First-principles data

With GAM, we obtain for Zn5S2SeTe2 (010) in Cm (film 4.0 angstroms in thickness) an electron affinity χ of 3.10 eV.

Calculations on a (001) film of NiFe2Se4 (approximately 10 Å thick, with Te on the outermost Se sites) with PBEsol+DMFT yield a largest screened d-shell local moment in the paramagnetic phase of 2.096 μB and a largest instantaneous d-shell magnetic moment of 2.485 μB.

Calculations on WMo3Se4Te4 in Cm with r2SCAN+D3(BJ) (remark: doubtful) yield an electron band mass of 0.60 m_0.

With PBEsol, we obtain for Fe2Si in P-3m1 a DOS near E_F (about ±0.4 eV) of 0.672 states/eV per atom, a spin polarization ratio near the Fermi energy of 22.56 % and a largest atomic spin magnetic moment of 2.553 μB.